At the DFT (r2SCAN) level, Pd3S4 (Fd-3m) shows a per-atom electron population of the occupied Pd(4d) states of 8.7, a DOS-weighted average of E − EF over occupied Pd 4d states of -3.92 eV, a per-atom electron population of the occupied S(3p) states of 4.4 and a DOS-weighted average of E − EF over occupied S 3p states of -4.30 eV. According to DFT (r2SCAN), CGaMoTi (P63mc) has a per-atom electron population of the occupied Ga(4p) states of 2.2, a DOS-weighted average of E − EF over occupied Ga 4p states of -3.20 eV, a per-atom electron population of the occupied C(2p) states of 3.2 and a DOS-weighted average of E − EF over occupied C 2p states of -4.72 eV. At the DFT (r2SCAN) level, scheelite-type KO4Ru shows a per-atom electron population of the occupied K(3p) states of 6.0, an occupied K 3p band center relative to the valence band maximum of -12.55 eV, a per-atom electron population of the occupied Ru(4d) states of 5.2, an occupied Ru 4d band center relative to the valence band maximum of -6.79 eV, a per-atom electron population of the occupied O(2p) states of 4.7 and an occupied O 2p band center relative to the valence band maximum of -4.03 eV. According to r²SCAN+U, CsNb2O8U (P-3m1) has a per-atom electron population of the occupied Cs(5p) states of 6.0, an occupied Cs 5p band center relative to the valence band maximum of -6.66 eV, a per-atom electron population of the occupied U(6d) states of 1.5, an occupied U 6d band center relative to the valence band maximum of -3.92 eV, a per-atom electron population of the occupied U(5f) states of 2.5 and an occupied U 5f band center relative to the valence band maximum of -1.65 eV. At the DFT (r2SCAN) level, C2InNaO6 (R-3) shows a per-atom electron population of the occupied O(2p) states of 4.7 and an occupied O 2p band center relative to the valence band maximum of -3.07 eV. According to DFT (r2SCAN), F3MoNa3O3 (R3) has a per-atom electron population of the occupied Mo(4d) states of 3.3, an occupied Mo 4d band center relative to the valence band maximum of -3.37 eV, a per-atom electron population of the occupied O(2p) states of 4.8, an occupied O 2p band center relative to the valence band maximum of -1.32 eV, a per-atom electron population of the occupied F(2p) states of 5.7 and an occupied F 2p band center relative to the valence band maximum of -2.24 eV. At the DFT (r2SCAN) level, PSbSc4Se2 (P2/m) shows a per-atom electron population of the occupied Sc(3d) states of 1.9, a DOS-weighted average of E − EF over occupied Sc 3d states of -3.07 eV, a per-atom electron population of the occupied Sb(5s) states of 1.5, a DOS-weighted average of E − EF over occupied Sb 5s states of -10.05 eV, a per-atom electron population of the occupied Sb(5p) states of 4.0 and a DOS-weighted average of E − EF over occupied Sb 5p states of -3.06 eV. According to DFT (r2SCAN), MnIr3 (I4/mmm) has a per-atom electron population of the occupied Mn(3d) states of 5.6, a DOS-weighted average of E − EF over occupied Mn 3d states of -2.91 eV, a per-atom electron population of the occupied Ir(5d) states of 7.9 and a DOS-weighted average of E − EF over occupied Ir 5d states of -3.57 eV. At the DFT (r2SCAN) level, La3Pd2Pt (Cmmm) shows a per-atom electron population of the occupied Pt(5d) states of 8.9 and a DOS-weighted average of E − EF over occupied Pt 5d states of -3.50 eV. At the r²SCAN+U level, MnVO(PO4) (P-1) shows a per-atom electron population of the occupied O(2p) states of 5.1 and an occupied O 2p band center relative to the valence band maximum of -4.64 eV. According to DFT (r2SCAN), Ca2Ag3Al5 (Ibam) has a per-atom electron population of the occupied Ag(4d) states of 9.7, a DOS-weighted average of E − EF over occupied Ag 4d states of -5.63 eV, a per-atom electron population of the occupied Al(3p) states of 2.6 and a DOS-weighted average of E − EF over occupied Al 3p states of -2.75 eV. According to DFT (r2SCAN), GaRh4Ti3 (Pmma) has a per-atom electron population of the occupied Ga(4p) states of 2.5 and a DOS-weighted average of E − EF over occupied Ga 4p states of -3.92 eV.